Calculated properties

Task: estimate the HISS result for a (010)-oriented InCdAgS3 surface [Cm, No. 8] (6.1 Å slab) (remark: doubtful: it includes the strain energy of another functional's geometry).
Answer: surface energy 0.47 J/m^2

Q: What does DFT (PBEsol) give for the neutral tin vacancy (V(Sn)) (next to 2 Si and 2 Sn) in Sn3Ge8Si [Pmm2, No. 25] (24-atom simulation cell, with respect to the elemental phases)?
A: The formation energy E_f is 1.60 eV.

Task: estimate the r2SCAN meta-GGA result for the (010) surface of Cd2ZnSeTe2 [Cm] (4.4 Å film).
Answer: E_vac − E_CBM 3.27 eV

Q: What does r2SCAN+SOC give for Sn2V5Ti [P-4m2, No. 115]?
A: The DOS within ~0.4 eV of E_F is 1.294 states/eV per atom.

Q: What does vdW-DF-C09 give for Mn substituting for Mg (site 6 of 6) in Mg4YCu [Cmmm] (1 in 32) (remark: doubtful: it includes the strain energy of another functional's geometry)?
A: The ΔE_sub is 1.34 eV.

Q: What does r2SCAN meta-GGA give for the neutral zinc vacancy (V(Zn)) in GaZn2Ir2 [P4/mbm, No. 127] (30-atom simulation cell, with respect to the elemental phases)?
A: The formation energy E_f is 1.56 eV.

Q: What does DFT (PBEsol) give for a (110)-oriented AlCoIrHf surface [F-43m, No. 216] (8.7 Å slab)?
A: The DOS within ~0.2 eV of E_F is 0.605 states/eV per atom and the maximum spin magnetic moment on a single atom is 0.000 μ_B.

Q: What does DFT (PBEsol) give for a silver atom occupying a zirconium lattice site (Ag(Zr)) in t-zirconium dioxide (x_Ag = 6.25%)?
A: The calculated largest spacing between adjacent energy levels near the Fermi level is 2.845 eV and the calculated HOMO-LUMO energy gap ΔE_HL is 0.233 eV.
When undoped ZrO2 (tetragonal, P42/nmc) is measured, the band gap is 5.8 eV.

Q: What does r2SCAN meta-GGA give for the (100) surface of PoGa2Se4 [I4/m] (11.3 Å film)?
A: The ionization energy is 5.84 eV.

Task: estimate the r2SCAN meta-GGA result for V substituting for Mo in MoNi5 [P-62m] (1 in 6).
Answer: DOS within ~0.4 eV of E_F 1.096 states/eV per atom

Q: What does r2SCAN+SOC give for VMo4 [R-3m]?
A: The calculated bandgap is 0.00 eV.

Q: What does r2SCAN+D3(BJ)-ATM give for Hf2Zr2TaNb3Sn4 [C2]?
A: The E_f is -0.41 eV/atom.